First-principles data

## interstitial N2 in a-InGaZnO with In:Ga:Zn = 4:1:1, void-adjacent site where it sits as molecular N2 in charge state 0, neither N bonded to a metal, EF at the CBM, relative to N2 gas
HSE06 (relaxed in HSE06) results
remark: a learned potential made the glass; not checked against measurements; without dispersion; one site in one model
formation energy in charge state 0: 1.47 eV

## interstitial H near the interface of amorphous Al2O3 on β-Ga2O3(-201), 5.3 Å into the amorphous Al2O3 from interface 1, bonded to 1 O at charge +1, bonded to 2 Al at charge -1, Fermi level at the VBM of β-Ga2O3, against H2 molecules
HISS results
remark: one site in one model; not checked against measurements
defect formation energy in charge state +1: -4.65 eV
defect formation energy in charge state 0: 2.62 eV
defect formation energy in charge state -1: 5.78 eV

## N_O in a-InGaZnO4, O site originally coordinated by two Ga (1.85, 1.86 Å) and one Zn (2.11 Å), Fermi level at the CBM, referenced to ½N2 and ½O2
r²SCAN results
remark: a learned potential made the glass; not checked against measurements, and a related check on crystals missed; one site in one model
formation energy in charge state -1: 3.96 eV

## Al(CH3)3I adsorbed on Al-terminated γ-TiAl(110)
rev-vdW-DF2 results
remark: this method missed its lab check
E_f (vs. Al(s), CH4(g), HI(g), H2(g)): -0.10 eV

## adsorbed CC(O)O on Ir(211)
RPBE//rev-vdW-DF2 results
remark: the same calculation in rev-vdW-DF2 missed its lab check
energy of formation from CH4(g), H2O(g) and H2(g): 3.83 eV

## H* on Cl-precovered, Al/Ni-terminated NiAl(110) (7.5 Cl/nm²), supercell area of 0.94 nm²
optB88-vdW//rev-vdW-DF2 results
remark: the same calculation in rev-vdW-DF2 missed its lab check on clean surfaces
reaction energy of formation from gaseous H2: -0.30 eV
shift in adsorption energy vs. the clean surface (positive if weaker): -0.05 eV

## atomic N on O-precovered Rh(111) (9.9 O/nm²), supercell area of 1.01 nm²
r2SCAN+rVV10//rev-vdW-DF2 results
remark: the same calculation in rev-vdW-DF2 missed its lab check on clean surfaces; the layer rearranges into a higher form than its reference, and a lower one may exist; the search may have missed a lower arrangement of the layer; the slab's lower magnetic state isn't used
formation energy with NH3(g) and H2(g) as reference states: 2.02 eV
shift in adsorption energy vs. the clean surface (positive if weaker): 1.67 eV

## Ir(CO)2 adsorbate on the Al/Ir-terminated IrAl(110) facet
RPBE//rev-vdW-DF2 results
remark: the same calculation in rev-vdW-DF2 missed its lab check
E_f (vs. Ir(s), CH4(g), H2O(g), H2(g)): 3.03 eV

## atomic O adsorbed on Ru(0001) precovered with 2.9 tmm per nm², 1.02 nm² cell, tmm: trimethylenemethane
optB88-vdW//rev-vdW-DF2 results
remark: the same calculation in rev-vdW-DF2 missed its lab check on clean surfaces
formation energy with H2O(g) and H2(g) as reference states: -0.50 eV
shift in adsorption energy vs. the clean surface (positive if weaker): 0.18 eV

## BOCH(CH2N(CH3)2)(CH3) adsorbed on Cu(111)
RPBE//rev-vdW-DF2 results
remark: the same calculation in rev-vdW-DF2 missed its lab check
formation energy with respect to gaseous BH3, H2O, CH4, NH3 and H2: 5.11 eV

## NH adsorbed on Mo(111)
rev-vdW-DF2 results
remark: this method missed its lab check
formation energy with NH3(g) and H2(g) as reference states: -0.93 eV

## SiCl2SiCl3 adsorbed on Ni/Si-terminated NiSi(010) (axes b < a < c)
optB88-vdW//rev-vdW-DF2 results
remark: the same calculation in rev-vdW-DF2 missed its lab check
energy of formation from HCl(g), SiH4(g) and H2(g): -5.58 eV